{"formula": "WNi12Ga3", "sg": "P4/mmm, no. 123", "xc": "DFT-r2SCAN", "saturation magnetisation μ_0M_s [T]": 0.077, "spin polarisation at the Fermi level [%]": -55}
{"formula": "CsBe2TiF8", "sg": "P-1", "xc": "r2SCAN+U", "saturation magnetisation μ_0M_s [T]": 0.064}